[DFT (r2SCAN)] monoclinic HfO2 (P21/c), Mg on Hf's site next to Ti on Hf's site, charge -2: Q_O (Bader, single atom at r = 0.6 Å from the defect centre) = -1.20 e, Q_O (Bader, single atom at r = 2.3 Å from the defect centre) = -1.25 e, O QTAIM charge (single atom, 2.4 Å from the defect centre, lower-valued of 2 site types there) = -1.38 e, net Bader charge of one oxygen atom located 2.4 Å from the center of the defect, for the higher-valued of 2 kinds of site there = -1.25 e, Q_Hf (Bader, single atom at r = 2.7 Å from the defect centre) = 2.64 e, mean Bader charge on 3 O atoms at 2.9 Å from the defect centre = -1.33 e
[DFT (r2SCAN)] alpha-aluminum(III) oxide, defect pair of a carbon-on-aluminum substitution and a lanthanum-on-aluminum substitution (C_{Al}–La_{Al}), charge +1: Q_O (Bader, single atom at r = 3.0 Å from the defect centre) = -1.63 e, Q_Al (Bader, single atom at r = 3.1 Å from the defect centre) = 2.51 e, mean Bader charge on 2 O atoms at 3.2 Å from the defect centre = -1.65 e, Q_O (Bader, single atom at r = 3.5 Å from the defect centre) = -1.66 e, Q_O (Bader, single atom at r = 3.6 Å from the defect centre) = -1.59 e, Q_O (Bader, single atom at r = 3.7 Å from the defect centre) = -1.67 e
[r2SCAN on r2SCAN+rVV10 geometries] OH-terminated β-Ga2O3(010) with 5.8 terminal and 5.8 bridging hydroxyls per nm², O atom (bonded to O and Ga of the surface; accepting an H bond from O) of reacted atomic O (turned into HO2 (with OH from the slab, on Ga)), coverage 0.73 per nm² (remark: other products may be lower; less sure, as electrons probably drifted into a level that the hole pulls down): q_Bader(O) with the core hole (hole charge included) = -0.32 e, adsorbate Bader electron gain in the core-hole state (overstates charge transfer) = 0.69
[r2SCAN on r2SCAN+rVV10 geometries] Ge(100)-(2×1), with one OH and one H on each dimer, and every OH on the same side of the row, surface O atom (bonded to Ge, and to In of the adsorbate; level with the adsorbate-free surface's top heavy atom) beside the adsorbed product of the step O-H* + InMe3 → O-InMe2* + CH4, coverage 0.78 per nm² (remark: the product may have lower forms): atoms-in-molecules (AIM) charge on O in the ground state = -1.24 e, q_Bader(O) with the core hole (hole charge included) = -0.77 e